Calculated properties

formula  symmetry  case  method  remark  result
Mo3Si  Pm-3n  Sb on Si's site  PBEsol on r²SCAN geometries  not checked against measurements  dissolution energy of Sb with elemental bulk Sb and Si as reference states 1.97 eV
Ti2AlN  P63/mmc, #194  cadmium-on-nitrogen substitution (CdN)  RPBE on r²SCAN geometries  not checked against measurements  solution energy of Cd relative to bulk Cd and N2 9.78 eV
MoP  P-6m2, #187  rhenium-on-molybdenum substitution (ReMo)  PBEsol on r²SCAN geometries  not checked against measurements  dissolution energy of Re with elemental bulk Re and Mo as reference states 0.88 eV
NbN  P-6m2, #187  platinum-on-niobium substitution (PtNb)  RPBE on r²SCAN geometries  not checked against measurements  dissolution energy of Pt with elemental bulk Pt and Nb as reference states 4.32 eV
a-Ta3N5  -  one triplet O2 molecule, deepest energy well in a single cell, centered 2.27 Å from the closest atom of the undisturbed matrix, with a closest contact of 2.28 Å between O and Ta  rev-vdW-DF2 on r²SCAN+rVV10 geometries  not checked against measurements; a learned potential made the glass; the search can miss sites where the gas takes an electron or reacts; for the intact gas, which may also react with the glass; the gas is partly an ion, which semilocal DFT favours; some of the gas's spin passes to the glass  dissolution energy (referenced to the free gas, negative if favorable) 0.64 eV
Pd2Si  P-62m, #189  ruthenium-on-silicon substitution (RuSi), lowest-energy inequivalent site, rich limits bounded by the elemental phases or spontaneous vacancy formation, competing compounds not considered  PBEsol on r²SCAN geometries  not checked against measurements  solution energy of Ru under Pd-rich conditions, relative to bulk Ru 1.83 eV; solution energy of Ru under Si-rich conditions, relative to bulk Ru 4.12 eV
P_i in amorphous Zr41Si11N48  -  initially placed in the largest voids and relaxed, averaged over sites  RPBE on r²SCAN geometries  not checked against measurements; a learned potential made the glass  solution energy with respect to elemental bulk P -0.09 eV
MoC  P-6m2, #187  palladium-on-molybdenum substitution (PdMo), element-rich limits at μi = μi(pure element) or where a vacancy formation energy reaches zero, other compounds neglected  RPBE on r²SCAN geometries  not checked against measurements  solution energy of Pd under Mo-rich conditions, relative to bulk Pd 3.13 eV; solution energy of Pd under C-rich conditions, relative to bulk Pd 2.76 eV
RhSi  Pnma, #62  V_Si–He complex, He adjacent to 4 Rh, incl. Si vacancy formation, μ_He from He(g), μ_Si from pure Si  r²SCAN+rVV10 on rescaled r²SCAN geometries  not checked against measurements  solution energy without ZPE correction 4.49 eV; E_sol incl. r2SCAN ZPE 4.56 eV
TiSi  Pnma, #62  indium at an interstitial site (In(i))  PBEsol on r²SCAN geometries  not checked against measurements; it pushes an atom of Si off its site  In defect formation energy (reference: elemental bulk In) 5.69 eV
WSi2  I4/mmm, #139  scandium-on-tungsten substitution (ScW), element-rich limits at μi = μi(pure element) or where a vacancy formation energy reaches zero, other compounds neglected  RPBE on r²SCAN geometries  not checked against measurements; may not be converged with the cell's size  solution energy of Sc under W-rich conditions, relative to bulk Sc 0.84 eV; solution energy of Sc under Si-rich conditions, relative to bulk Sc -0.07 eV
Ti2CN  I41/amd  Ga on Ti's site, an ordered alloy  RPBE on r²SCAN geometries  not checked against measurements  dissolution energy of Ga with elemental bulk Ga and Ti as reference states 4.50 eV
Ta4N5  I4/m  Y on Ta's site, rich limits set by the pure elements or spontaneous vacancies, ignoring other compounds  optB86b-vdW on r²SCAN geometries  not checked against measurements  solution energy of Y under Ta-rich conditions, relative to bulk Y -0.29 eV; solution energy of Y under N-rich conditions, relative to bulk Y -2.85 eV
ZrC  Fm-3m, #225  germanium-on-carbon substitution (GeC)  RPBE on r²SCAN geometries  not checked against measurements  dissolution energy of Ge with bulk Ge and diamond as reference states 2.72 eV
WN  Pm-3m, #221  scandium-on-tungsten substitution (ScW)  r²SCAN  not checked against measurements  dissolution energy of Sc with elemental bulk Sc and W as reference states -0.82 eV
a-Y2O3  -  one He atom, deepest energy well in a single cell, centered 2.46 Å from the closest atom of the undisturbed matrix, with a closest contact of 2.59 Å between He and O  PBE0-D3(BJ) on r²SCAN+rVV10 geometries  not checked against measurements; a learned potential made the glass  dissolution energy (referenced to the free gas, negative if favorable) 0.15 eV
Ti  P63/mmc, #194  S–vacancy complex, S coordinated by 10 Ti, vacancy formation energy included, S from H2S releasing H2  RPBE on rescaled r²SCAN geometries  not checked against measurements  solution energy without ZPE correction -0.50 eV; E_sol incl. r2SCAN ZPE -0.59 eV
TiB2  P6/mmm, #191  gold-on-titanium substitution (AuTi)  optB86b-vdW on r²SCAN geometries  not checked against measurements; may not be converged with the cell's size  dissolution energy of Au with elemental bulk Au and Ti as reference states 7.44 eV
HfC  Fm-3m, #225  ruthenium-on-hafnium substitution (RuHf), element-rich limits at μi = μi(pure element) or where a vacancy formation energy reaches zero, other compounds neglected  PBEsol on r²SCAN geometries  not checked against measurements  solution energy of Ru under Hf-rich conditions, relative to bulk Ru 3.38 eV; solution energy of Ru under C-rich conditions, relative to bulk Ru 2.16 eV
Ti2AlC  P63/mmc  F trapped at a vacancy of Al, F next to 3 Ti, including the vacancy's formation, F taken from F2 gas, removed Al referred to the pure element  r²SCAN+rVV10 on rescaled r²SCAN geometries  not checked against measurements  solution energy without ZPE correction -1.95 eV; E_sol incl. r2SCAN ZPE -1.93 eV
Mn_i in amorphous Si2N2O  -  charge 0 e, most stable site in each amorphous cell, cell-averaged  DD-PBE0 on r²SCAN geometries  not checked against measurements; a learned potential made the glass; the guest binds to a flaw of the glass in some cells; the glass settled further in some cells; this method may prefer other sites  E_sol vs. isolated Mn atom -1.99 eV
Co_i in amorphous LaAlO3  -  charge state +1, EF at midgap, averaged over the lowest-energy site of each cell  HSE06 on r²SCAN geometries  not checked against measurements; a learned potential made the glass  E_sol vs. isolated Co atom -2.65 eV
Mg_i in amorphous Ti38B25N37  -  initially placed in the largest voids and relaxed, averaged over sites  RPBE on r²SCAN geometries  not checked against measurements; a learned potential made the glass  solution energy with respect to elemental bulk Mg -0.06 eV
one Ba interstitial in porous carbon-doped oxide (SiCOH) with a methyl-to-Si ratio of 2/3  -  charge state +2, EF at midgap, averaged over the lowest-energy site of each cell  r²SCAN+rVV10 on r²SCAN geometries  not checked against measurements; the glass is a bond-switching model  solution energy with respect to elemental bulk Ba -1.63 eV; E_sol vs. isolated Ba atom -3.82 eV
Ni2Al3  P-3m1  S trapped at a vacancy of Ni, S next to 7 Al, including the vacancy's formation, S taken from S2 gas, removed Ni referred to the pure element  r²SCAN+rVV10 on rescaled r²SCAN geometries  not checked against measurements  solution energy without ZPE correction 1.29 eV; E_sol incl. r2SCAN ZPE 1.32 eV
a-As2Se3  -  one H2 molecule, deepest energy well in a single cell, centered 2.9 Å from the closest atom of the undisturbed matrix, with a closest contact of 2.87 Å between H and Se  rev-vdW-DF2 on r²SCAN+rVV10 geometries  not checked against measurements; a learned potential made the glass  dissolution energy (referenced to the free gas, negative if favorable) -0.04 eV
Ti3SiC2  P63/mmc  Y on Ti's site, the lowest of the inequivalent sites  RPBE on r²SCAN geometries  not checked against measurements  dissolution energy of Y with elemental bulk Y and Ti as reference states 1.62 eV
NbC  Fm-3m, #225  tantalum-on-niobium substitution (TaNb)  RPBE on r²SCAN geometries  not checked against measurements; the ideal crystal is unstable in this method  dissolution energy of Ta with elemental bulk Ta and Nb as reference states -0.12 eV
Zr  P63/mmc, #194  boron at an interstitial site (B(i)), energetically preferred site, surrounded by 6 Zr, B chemical potential set by rhombohedral α-B  PBEsol on rescaled r²SCAN geometries  the same calculation in r2SCAN missed its lab check on heats of solution  solution energy without ZPE correction -0.45 eV
Nb4N3  I4/mmm  V on Nb's site, the lowest of the inequivalent sites, rich limits set by the pure elements or spontaneous vacancies, ignoring other compounds  r²SCAN  not checked against measurements  solution energy of V under Nb-rich conditions, relative to bulk V 0.03 eV; solution energy of V under N-rich conditions, relative to bulk V -1.60 eV
Ti5Si3  P63/mcm, #193  lanthanum-on-silicon substitution (LaSi)  RPBE on r²SCAN geometries  not checked against measurements  dissolution energy of La with elemental bulk La and Si as reference states 5.44 eV
HfB2  P6/mmm, #191  magnesium-on-hafnium substitution (MgHf), element-rich limits at μi = μi(pure element) or where a vacancy formation energy reaches zero, other compounds neglected  PBEsol on r²SCAN geometries  not checked against measurements; may not be converged with the cell's size  solution energy of Mg under Hf-rich conditions, relative to bulk Mg 2.80 eV; solution energy of Mg under B-rich conditions, relative to bulk Mg -0.44 eV